Calculated properties

compound & space group & system & theory & remark & ⁹¹Zr Fermi contact term A_iso [MHz] \\
\hline
ordered Hf0.5Zr0.5O2 & Pc & pair made of interstitial H and a Ga-on-Hf substitution, polar orthorhombic phase, Hf and Zr in alternate (001) planes, charge -1, spin 1/2, about C1 symmetry, nucleus: Zr with 7 O at 2.03 to 2.28 Å, 3.28 Å from the atom with the most spin & HSE06 hybrid DFT & this charge is never the stable one; the isotropic part is numerically unsure by about 3 MHz; the isotropic part lacks core polarization & -2.75 \\